Calculated properties

With HSE, we obtain for a C dangling bond (backed by three Si, a C adatom on the hollow site) near the interface of SiO2 on the polar faces of 4H-SiC (model 4) (depth 0.4 Å in a-SiO₂ from interface 1, on Si-face 4H-SiC (0001)) (remark: one site in one model; this method missed its lab check) a vertical (0 → -1) level relative to the valence band maximum of 4H-SiC of 2.70 eV, a lattice relaxation energy following the vertical 0 → -1 transition of 0.60 eV, a vertical (-1 → 0) level relative to the valence band maximum of 4H-SiC of 1.48 eV, a lattice relaxation energy following the vertical -1 → 0 transition of 0.62 eV and a ΔQ between the relaxed geometries of charge states 0 and -1 of 1.1 amu^½ Å.